DFT results

According to PBE+U, SrCa2Cr2O7 in Cmcm, No. 63 has a formation enthalpy of -2.73 eV/atom. At the DFT (PBEsol) level, Li2O in Fm-3m, No. 225 shows a min. optical phonon freq. at Γ (imag. as negative) of 450.5 cm⁻¹. According to DFT (PBEsol), wurtzite InSb (-1% biaxial strain in the (0001) plane) has an out-of-plane strain normal to (0001) of 0.542 %. At the DFT (PBE) level, Ag2VNbO6 in R3 (on the lattice of Ag2TaNbO6) (remark: doubtful) shows a hole conductivity effective mass (directional harmonic mean) of 2.656 m0.